A (100)-oriented surface of SnTiZr (I4/mmm) (d_slab = 7.9 Å) was studied in PET-OMat-S (machine-learned potential), where its E_surf equals 1.69 J/m2. AuCu2Zn (I4/mmm) was studied in PBEsol (remark: without LO-TO splitting), where its ω_max(Γ) equals 208 cm⁻¹.